Within harmonic transition-state theory on r2SCAN+rVV10//rev-vdW-DF2, the reaction Ru(Me-amd)2(CO)2* → Ru(Me-amd)(CO)2* + Me-amd* on Ru(0001) precovered with 5.0 H per nm² (1.59 nm² cell, Me-amd: N,N'-dimethylacetamidinate) (remark: the same calculation in rev-vdW-DF2 missed its lab check on clean surfaces' barriers; the search may have missed a lower arrangement of the layer; DFT didn't follow the whole path; may be too fast, as any rise to the separated fragments isn't counted) is found to have a lg(k_fwd/s⁻¹) at 200 °C of 11.3, a lg(k_fwd/s⁻¹) at 300 °C of 11.7, a lg(k_fwd/s⁻¹) at 400 °C of 12.0 and a common logarithm of the reaction probability per surface collision from the gas phase at 300 °C, layer blocking not included of 0.0.

Within harmonic transition-state theory on r2SCAN+rVV10//rev-vdW-DF2, the reaction MoCp(CO)2(NO)* → Mo(cyclo[CCHCHCHCH])(CO)2(NO)* + H* on Mo(110) precovered with 4.6 H per nm² (in-plane cell area 1.75 nm²) (remark: the same calculation in rev-vdW-DF2 missed its lab check on clean surfaces' barriers; the barrier may be too high, as the path starts above the reactants' lowest state; may be too fast, as any rise to the separated fragments isn't counted) is found to have a lg(k_fwd/s⁻¹) at 200 °C of -1.6, a lg(k_fwd/s⁻¹) at 300 °C of 1.1, a lg(k_fwd/s⁻¹) at 400 °C of 3.0 and a common logarithm of the reaction probability per surface collision from the gas phase at 300 °C, layer blocking not included of 0.0.